Computed values

* CH3CH2CH2CH3 adsorbate on (021)-oriented C49 TiSi2 terminated by its Si plane (lattice constants a < c < b): rev-vdW-DF2 internal C-C bond length of the adsorbate 1.53 angstrom
* AlH2(Me-amd) adsorbed on Al-terminated RuAl(100), Me-amd: N,N'-dimethylacetamidinate: rev-vdW-DF2 internal C-C bond length of the adsorbate 1.50 angstrom, largest Al-H bond length inside the adsorbate 1.73 angstrom